Calculated properties

optB88-vdW predicts that the (11-20) surface of La2Pt3NiIn2 (space group P3m1) (6.9 Å film) has a density of states within about 0.2 eV of the Fermi level of 0.581 states/eV per atom. LDA gives the (010) surface of Zr2ZnSi (space group Amm2) (9.5 Å film) a density of states within about 0.2 eV of the Fermi level of 0.901 states/eV per atom. SG4 predicts that a thin (110)-oriented layer of Ta$_2$AuAl (approximately 8 Å thick) has a density of states within about 0.2 eV of the Fermi level of 0.798 states/eV per atom. HSE06 predicts that RhAuGa$_3$ (space group C2/m, no. 12) has a density of states within about 0.2 eV of the Fermi level of 0.270 states/eV per atom. PBEsol predicts that the (110) ScBiSe surface (space group P4/nmm, no. 129) (thickness t = 8.1 Å) has a density of states within about 0.2 eV of the Fermi level of 0.659 states/eV per atom. HSEsol predicts that a sheet of TaBSe (space group R-3m) (2 layers) has a density of states within about 0.2 eV of the Fermi level of 0.157 states/eV per atom. r²SCAN+D3(BJ)-ATM+SOC gives the (100) La$_3$Bi$_2$Te surface (space group Immm, no. 71) (thickness t = 9.2 Å) a density of states within about 0.2 eV of the Fermi level of 0.588 states/eV per atom. PBEsol gives the (100) Ti$_5$PtZn$_2$ surface (space group I4/mmm, no. 139) (thickness t = 7.6 Å) a density of states within about 0.2 eV of the Fermi level of 1.424 states/eV per atom.